formula	system	theory	remark	transition-state Hirshfeld charge of the reacting silicon atom [e]	transition-state Hirshfeld charge of the reacting fluorine atom [e]	transition-state Hirshfeld charge of the reacting hydrogen atom [e]
amorphous Si2N2O with 1.7 NH2, 3.4 OH and 3.4 NH per nm²	etch step (*NH)2(*O)Si(OH) + HF(g) → (*NH)2SiF(OH) + *OH (HF breaking the Si-O back bond), at the Si that starts bonded to O at 1.62, O at 1.66, N at 1.70 and N at 1.73 Å, whose 1.66 Å bond breaks, 1.18 nm² cell	r2SCAN+rVV10	one patch of a glass that a learned potential made; one site of one small amorphous model; the surface is metastable, as it has a lower form	0.52	-0.26	0.14